First-principles data

| Crystal | Space group | System | Functional | Result |
|---|---|---|---|---|
| Dy3Rh2Ga9 intermetallic | No. 71 | - | r²SCAN | atomic volume 17 Å³/atom |
| ScFeSi (scandium iron silicide) | No. 62 | - | r2SCAN+rVV10 | elongation of the equilibrium crystal shape 1; particle flatness (Wulff model) 1.03; dominant facet family's share of the equilibrium crystal shape (ECS) area 32 %; surface energy weighted by Wulff facet area fractions 1.979 J/m2; energy of formation for a particle 5 nanometres in size -0.379 eV atom⁻¹; degree of sphericity of the equilibrium crystal habit 0.95 |
| Fe2Co2NiAl intermetallic | No. 164 | - | r²SCAN | bulk modulus B0 184 GPa |
| PrEu2 intermetallic | No. 139 | (001) facet | r²SCAN | γ_surf 0.5 J/m2 |
| Nb2Fe3Ir intermetallic | No. 194 | without spin polarization | r²SCAN | heat of formation 0.0 eV atom⁻¹ |
| As4Ba3Si2 | No. 15 | - | HSE | calculated direct gap Eg^dir 1.40 eV; calculated band-gap energy (incl. SOC) 1.32 eV |
| TaNi intermetallic | No. 63 | (010) facet, without spin polarization | r²SCAN | electron work function 3.9 eV |
| Sr8Cu15AuO16 (strontium copper gold oxide) | No. 12 | without spin polarization | HSE | calculated energy band gap 3.1 eV |
| Zn32S31 (zinc sulfide) | No. 160 | without spin polarization | r²SCAN | atomic volume 20 Å³/atom |
| silver hexafluorotantalate | No. 225 | - | r2SCAN+rVV10 | calculated energy band gap 3.9 eV |
| Ag2HgSnS4 (silver mercury tin sulfide) | No. 121 | - | HSE06+D3 | heat of formation -0.3 eV atom⁻¹ |
| MnCrSeO6 | P21212 | - | r2SCAN+U+rVV10 | sliding barrier ΔE_slide 15.78 meV Å⁻²; sliding barrier ΔE_slide (larger value if there are two inequivalent gaps) 15.78 meV Å⁻² |